Simulation summary

compound  symmetry  case  method  result
trigonal Fr2ThI6  P-3m1, #164  (10-10) surface, 7.3 Å thick layer  HISS  calculated minimum direct band gap 4.492 eV
triclinic TiGeSe6  P-1, #2  -  DFT-LDA  calculated largest eigenvalue gap in the neighborhood of the Fermi level 0.334 eV; calculated highest occupied to lowest unoccupied eigenvalue gap 0.334 eV